## InPd3NiLu in R3m, #160
DFT (PBEsol) results
density of states within about 0.2 eV of the Fermi level: 0.605 states/eV per atom

## BaMgSbH in P4/nmm
PBEsol+D3 results
remark: doubtful
electron effective mass: 0.29 electron masses

## C14 Laves phase Co2Ta, +1.5% uniaxial strain along [11-20]
r2SCAN meta-GGA results
density of states within about 0.4 eV of the Fermi level: 1.349 states/eV per atom
energy relative to the unstrained cell: 3.047 meV/atom
uniaxial stress, positive in tension: 5.228 GPa

## Zn3PbSSe3 in Pmm2, #25, +0.5% uniaxial strain along [010]
HSE06 hybrid DFT results
remark: doubtful
hole mass (harmonic mean over directions): 0.655 m_e